First-principles data

Ta at the Σ5 (001) twist grain boundary in fcc Cu, substituting for Cu, 3.13 solute atoms per nm² | LAK + Landauer transport (remark: the same calculation in r2SCAN missed its lab check on pure metals' clean boundaries; may not be converged) | excess specific resistance relative to the clean boundary: 0.859 fΩ m² | specific resistance: 1.02 fΩ m² | average electron reflection coefficient: 52.8 % | area-normalised Landauer conductance, G/A: 0.5203 ×10¹⁵ S/m²
Ru at the Σ7(321)[1̄11] symmetric tilt GB in fcc Ir, substituting for Ir, 3.62 solute atoms per nm² | LAK + Landauer transport (remark: the same calculation in r2SCAN missed its lab check on pure metals' clean boundaries; the solute hardly binds there; the solute's site lies off the boundary plane; may not be converged) | excess specific resistance relative to the clean boundary: 0.066 fΩ m² | specific resistance: 0.883 fΩ m² | average electron reflection coefficient: 63.5 % | area-normalised Landauer conductance, G/A: 0.7198 ×10¹⁵ S/m²
bcc W Σ3 (111)[11̄0] symmetric tilt GB with Al at the boundary, substituting for W, 1.44 solute atoms per nm² | LAK + Landauer transport (remark: the same calculation in r2SCAN missed its lab check on pure metals' clean boundaries; the functionals differ widely on the added resistance; may not be converged) | excess specific resistance relative to the clean boundary: 0.28 fΩ m² | specific resistance: 1.95 fΩ m² | average electron reflection coefficient: 59.0 % | area-normalised Landauer conductance, G/A: 0.3022 ×10¹⁵ S/m²
Sn solute at the Σ9 (221)[11̄0] STGB in bcc Mo, substituting for Mo, 3.36 solute atoms per nm² | PBEsol + Landauer transport (remark: the same calculation in r2SCAN missed its lab check on pure metals' clean boundaries; may not be converged) | excess specific resistance relative to the clean boundary: 0.2 fΩ m² | specific resistance: 1.05 fΩ m² | average electron reflection coefficient: 56.4 % | area-normalised Landauer conductance, G/A: 0.5394 ×10¹⁵ S/m²